Within GFN1-xTB (tight binding), B6N5As [R32] (under an applied pressure of 3 GPa) is found to have a conduction-band effective mass of 0.80 mₑ.
Within LDA, Sn2GeSiO8 [Cmm2] is found to have a conduction-band effective mass of 0.25 mₑ.
SnSi5C6 [P3m1] (-3% uniaxial strain along [11-20]) was studied in LDA (remark: doubtful: the gap is so narrow that the bands may be inverted), where its conduction-band effective mass equals 0.45 mₑ.
Within r²SCAN, SiO2 [P6322] ((11-20) biaxial strain, ε = +1.5%) is found to have a conduction-band effective mass of 0.57 mₑ. In experiments on SiO2 (amorphous), the electron mass is 0.5 m_e (film, tunnelling effective mass, thermally grown thin oxide, Fowler-Nordheim tunnelling).
In3GaSe4 [P3m1] (+0.5% [0001] uniaxial strain) was studied in PBE+D3(BJ), where its conduction-band effective mass equals 0.08 mₑ.
Within r²SCAN, In5P3As2 [Cm] is found to have a conduction-band effective mass of 0.05 mₑ.
Within LDA, Cu2InGaO4 [P2/m] (-2% [100] uniaxial strain) is found to have a conduction-band effective mass of 0.49 mₑ.
Within mBJ, Mg3Zn3Al4N8 [C2] is found to have a conduction-band effective mass of 0.29 mₑ.
Within LDA, B2NP [P-6m2] is found to have a conduction-band effective mass of 0.27 mₑ.
alpha-CdSO4 [Pmn21] was studied in GGA-PBE, where its conduction-band effective mass equals 0.43 mₑ.
InGaPAs [I212121] was studied in LDA (remark: doubtful: the gap is so narrow that the bands may be inverted), where its conduction-band effective mass equals 0.03 mₑ.
Within LDA, ScBiAl2O6 [R3] is found to have a conduction-band effective mass of 0.62 mₑ.